DFT results

crystal & space group & case & theory & remark & result \\
\hline
Al$_{2}$GaP$_{3}$ & P3m1, trigonal & - & r2SCAN+rVV10 & - & density ρ 2.95 g cm⁻³; energy relative to competing phases 2 meV per atom; cohesive energy of the solid 4.18 eV per atom \\
Au$_{7}$Rh & Fm$\bar{3}$m, cubic & - & r²SCAN & - & volume 17.0 Å³ per atom \\
silicon monoselenide & Cmc2$_{1}$, orthorhombic & - & r2SCAN+rVV10 & - & vdW-corrected r2SCAN phonon thermal conductivity κ$_{ph}$ in the direction of best heat conduction at 300 K 17.0 W m-1 K-1 \\
Tb$_2$Co$_2$In intermetallic & Cmmm & (111)-oriented surface & r²SCAN & - & γ$_{surf}$ 1.33 J/m² \\
barium zincate & P3$_{1}$21, trigonal & temperature: 300, carriers: electrons, doping: 19 & AMSET in r2SCAN with spin-orbit coupling & - & AMSET-calculated electron mobility μ$_{e}$ at 300 K 48 cm²/Vs; n-type Seebeck coefficient S (10¹⁹ cm⁻³, 300 K, AMSET) -158 μV K⁻¹; (S²σ)_max (n-type, T = 300 K, AMSET) 3.7 μW/(cm K²) \\
C$_{4}$HfNb$_{5}$ & C2/m, monoclinic & (001) surface plane & r²SCAN & - & γ$_{surf}$ 2.75 J/m² \\
GaPd$_{3}$Sc$_{2}$ & P$\bar{3}$m1, trigonal & (10$\bar{1}$0) surface plane & r²SCAN & - & vacuum work function 3.88 eV \\
Li$_{3}$Ni$_{7}$P$_{4}$ & C2/m, monoclinic & - & r²SCAN & - & volume 11.8 Å³ per atom \\
B$_{6}$Ni$_{3}$Sc$_{2}$ & Cmmm, orthorhombic & - & r²SCAN & - & heat of formation -0.62 eV per atom \\
Bi$_{2}$S$_{2}$Se & Pnma, orthorhombic & - & r2SCAN with independent particles and HSE06's gap & - & difference in optical absorption threshold between polarizations 0.28 eV; IPA optical dielectric constant 10.89; maximum theoretical power conversion efficiency (PCE) of a solar absorber layer 500 nm thick 18.9 %; abs. coeff. (589 nm) 1.08 per μm \\
monoclinic lanthanum tantalate & - & (012) surface plane & r²SCAN & - & γ$_{surf}$ 0.93 J/m² \\
Sc$_{3}$Tl$_{2}$Zn & P4/mmm, tetragonal & - & r²SCAN & the magnetic order is undecided & magnetic moment 0.11 μ_B/atom \\
La3Rh4Ge4 & Immm & - & PBEsol & - & bulk modulus B$_{0}$ 123 GPa \\
Sc4GeTe4 & C2/m & - & r2SCAN+rVV10, quasi-harmonic to first order & - & α$_{c}$ (300 K, r²SCAN) 12.6 10⁻⁶/K \\
beta-sodium metaaluminate & - & - & HSE06 & - & calculated E$_{g}$^dir 5.81 eV \\
aluminum monotelluride & P6$_{3}$/mmc, hexagonal & - & derived from AMSET without the carriers' screening of phonons (r2SCAN's bands fitted to HSE06's, with spin-orbit coupling), and from the phonons' Boltzmann equation (r2SCAN+rVV10) & - & p-type zT_max at 300 K using the computed κ$_{lat}$ 0.0095 \\